Simulation summary

Formula; Space group; System; Functional; Remark; Surface energy [J/m²]; expt.
rhombohedral Ca4Pt3 intermetallic; R-3m; (10-11) surface plane, 8.3 Å slab; DFT-PBEsol; -; 0.93; -
cubic strontium nitride fluoride(001) slab; Fd-3m; 13.2 Å slab; DFT-r2SCAN; -; 0.54; -
hexagonal Ti4CuGaN2 (titanium copper gallium nitride); P-6m2; (11-20) surface plane, 4.4 Å slab; DFT-PBEsol; -; 2.31; -
monoclinic Zr3Zn4In2 intermetallic; C2/m; (110) surface plane, 7.9 Å slab; MACE-MPA-0 (machine-learned potential); -; 1.41; -
orthorhombic VHf3NbC5 (vanadium hafnium niobium carbide); Imm2; (010) surface plane, 9.0 Å slab; r2SCAN+SOC; doubtful: it includes the strain energy of another functional's geometry; 1.57; -
hexagonal Ti6CoS2 (titanium cobalt sulfide); P-62m; (10-10) surface plane, 5.8 Å slab; DFT-r2SCAN; -; 1.59; -
tetragonal Mg2HgZnS4 (magnesium mercury zinc sulfide); I-42m; (100) surface plane, 5.7 Å slab; PET-OMat-S+D3(BJ) (machine-learned potential); -; 1.08; -
orthorhombic LaPdGaAl2 intermetallic; Imm2; (100) surface plane, 8.6 Å slab; DFT-HSE06; doubtful: it includes the strain energy of another functional's geometry; 1.28; -
tetragonal Mg3Zn2In intermetallic; P4/mmm; (110) surface plane, 4.6 Å slab; DFT-HSE06; doubtful: it includes the strain energy of another functional's geometry; 0.68; -
VSn2; I4/mcm; (101) surface, 6.2 Å film; SevenNet-0 (machine-learned potential); -; 0.96; -
CuAlGe; F-43m; (110) surface, 8.1 Å film; TM; doubtful: it includes the strain energy of another functional's geometry; 1.22; -
monoclinic Zr2In intermetallic; C2/m; (001) surface plane, 20.7 Å slab; r2SCAN+rVV10; -; 1.74; -
Pt2Sn5; R-3m; (10-11) surface, 3.9 Å film; DFT-HSE06; doubtful: it includes the strain energy of another functional's geometry; 0.60; -
tetragonal SrAu2Zn2 intermetallic; P4/nmm; (100) surface plane, 9.0 Å slab; DFT-r2SCAN; -; 0.80; -
orthorhombic In3Te (indium telluride); Pnma; (001) surface plane, 6.5 Å slab; DFT (LDA); doubtful: it includes the strain energy of another functional's geometry; 0.35; -
monoclinic Ni3Bi2Te2 (nickel bismuth telluride); C2/m; (110) surface plane, 11.3 Å slab; DFT-PBEsol; -; 0.67; -
HfCuZn; P-6m2; (11-20) surface, 12.8 Å film; DFT-r2SCAN; -; 1.95; -
monoclinic Tl2ReCl2Br4(110) slab; C2/m; 17.2 Å slab; PET-OMat-S (machine-learned potential); not the ground state; 0.02; -
tetragonal MgSc3Au2 intermetallic; P4/mmm; (101) surface plane, 13.0 Å slab; HISS; doubtful: it includes the strain energy of another functional's geometry; 1.43; -
wolframite-type gallium orthotantalate(010) slab; -; 16.7 Å slab; HISS+SOC; doubtful: it includes the strain energy of another functional's geometry; 1.53; -
monoclinic aluminum(III) oxide(010) slab; C2/c; 11.5 Å slab; DFT-HSE06; -; 1.71; Al2O3 (phase not stated): mean surface energy 0.905 J/m² (polycrystal)
cubic Pd2ZnIn intermetallic; Fm-3m; (110) surface plane, 4.4 Å slab; DFT (LDA); -; 1.25; -
tetragonal FePt4Ni3 intermetallic; I4/mmm; (100) surface plane, 3.8 Å slab; DFT-HSE06; doubtful: it includes the strain energy of another functional's geometry; 2.06; -
hexagonal dilithium sulfide(11-20) slab; P6_3/mmc; 9.7 Å slab; DFT-r2SCAN; -; 0.53; -